Crystal; Space group; Case; Theory; Remark; Result
the reaction TiBr* + H* → Ti* + HBr* on Si-terminated C49-TiSi2(021) (axes a < c < b); -; -; rev-vdW-DF2; this method puts whole depositions too far uphill; reaction energy for separately adsorbed reactants and products 2.38 eV
NiSi2; Fm-3m, cubic; substitutional Re impurity at the Ni site (Re_{Ni}); GGA-PBEsol; not checked against measurements; diagonal component of the isotropic elastic dipole tensor, P11 = P22 = P33 (positive for lattice expansion) 4.8 eV
antipolar orthorhombic Pbca ZrO2 with a barium cation fraction of 3.12% and a compensating oxygen-vacancy concentration of 1.56% of O sites; -; clamped to the polar phase's (111) plane at +2% biaxial strain, in its own lowest orientation, one quasi-random Zr31BaO63 cell; r2SCAN+rVV10; -; "mean net Bader charge of Ba 1.55 e; mean net Bader charge of Zr 2.69 e; mean net Bader charge of O -1.35 e"
amorphous hydrogenated silicon carbonitride (a-SiCN:H) containing 39 at.% hydrogen (Si36N22C28H54 model); -; reaction Si-H + HBr → Si-Br + H2 of one molecule with one Si-H bond, at one 1.47 Å bond picked as typical, with the attacked Si bonded to 1 H and 3 N, and the leaving H to 1 Si; rev-vdW-DF2 on r2SCAN+rVV10 geometries; "not checked against measurements; the glass is a bond-switching model"; E(pre-reaction complex) − E(empty glass) − E(free molecule) -0.54 eV